First-principles data

ordered PtRuGe0.5Si1.5 (space group Pm), (001) in-plane biaxial strain of +1.5%
functional: GGA-PBE
volume: 15.0 Å³/atom

ReVS2Te2 (space group P-6m2)
functional: r2SCAN+D3(BJ)
volume: 21.6 Å³/atom